DFT results

Compound, Space group, Method, Calculated energy band gap [eV]
Mg2Cd3ZnS6, P2/m, HSE06@PBE, 1.12